Computed values

Formula & Symmetry & Theory & Result \\
\hline
monoclinic Nb$_{2}$V$_{2}$B$_{3}$ & C2/m, no. 12 & r2SCAN meta-GGA & average bond length from V to its 4 closest atoms 2.095 Å \\
NbAu & P4/mmm & DFT (PBEsol) & atomic volume 16.9 Å³ per atom \\